Simulation summary

Nb2W5 in C2/m, (001) surface, 15.7 Å film
functional: r2SCAN
density of states within about 0.2 eV of the Fermi energy: 0.615 states/eV per atom

Sr2ZnWO6 in P21/c, (010) surface, 8.4 Å film
functional: PBEsol
valence band maximum below the vacuum level: 5.86 eV

4H hexagonal metallic silver, (0001) surface, 4.7 Å thick
functional: PBEsol
remark: doubtful
vacuum work function: 4.78 eV
experiment: Ag (fcc, Fm-3m): work function 4.3 eV

Ti2CdPb in I4/mmm, tetragonal, neutral titanium-on-cadmium antisite, supercell of 32 atoms
functional: PBE
avg. 1NN radial relaxation around the defect (+ outward, − inward): -0.062 Å
maximum host-atom displacement: 0.103 Å

CuGaAl in F-43m, cubic
functional: PBEsol
bulk modulus B0: 100 GPa

NbVP2 in Imm2, orthorhombic
functional: PET-MAD-S 1.6 (machine-learned potential)
average volume per atom: 14.6 A^3/atom

Se in Pbam, (110) surface, 10.9 Å film
functional: LDA
remark: doubtful: it includes the strain energy of another functional's geometry
surface formation energy: 0.24 J m⁻²
experiment: Se (P3121): mean surface energy 0.291 J/m² (sessile drop)

PtPdGe2 in P21, neutral Pt-on-Ge antisite (7-fold site), 32-atom cell
functional: PBEsol
density of states within about 0.4 eV of the Fermi energy: 0.362 states/eV per atom

ordered Sc0.5In0.25Al0.25N in P2/m, monoclinic, titanium-for-scandium substitution (site 1 of 2), ε_biaxial = -0.5%, strain plane (001) in the ordered-cell basis, doping level 1/8
functional: LDA
a-axis length: 5.281 Å
unit-cell edge length b: 3.118 Å
cell length c: 5.389 Å
average distance from the impurity site to the 6 nearest atoms: 2.091 Å
relative change in volume per atom: -0.566 %

HfNbAlC in P-3m1, trigonal
functional: PET-OMAD-S (machine-learned potential)
Voigt–Reuss–Hill shear modulus: 95.36 GPa
modulus of elasticity (Hill average): 233.9 GPa
elastic stiffness coefficient c11: 258.6 GPa
elastic stiffness coefficient c12: 75.65 GPa
elastic stiffness coefficient c13: 90.57 GPa
elastic stiffness coefficient c33: 251.8 GPa

ordered Ge0.5Si2.5C in Amm2, orthorhombic, neutral germanium monovacancy, 32-atom cell, chemical potentials of the pure elements
functional: WC
remark: doubtful: it includes the strain energy of another functional's geometry
defect formation energy: -0.52 eV

Fe2Si in I4/mmm, (001) surface, 17.6 Å film
functional: PBEsol
net magnetic moment μ: 0.90 μB/atom

HfSeS in Cm, monoclinic
functional: rev-vdW-DF2
computed band-gap energy: 0.71 eV

ordered ZnS0.75Se0.25 in P3m1, trigonal
functional: PBEsol
computed direct band gap: 1.556 eV

willemite-II trisilicon tetranitride, indium-for-silicon substitution, 16.7% In substitution
functional: LDA
remark: doubtful: the moment doesn't fit the electron count, so bands are partly filled on this k-mesh
computed widest gap in the density of states around EF: 3.107 eV
computed energy gap between occupied and unoccupied states: 0.000 eV
experiment: undoped Si3N4 (amorphous): band gap 5.0 eV (298 K)

FeNi6 in R-3m, rhombohedral
functional: PBE
a-axis length: 2.494 Å
cell length c: 42.89 Å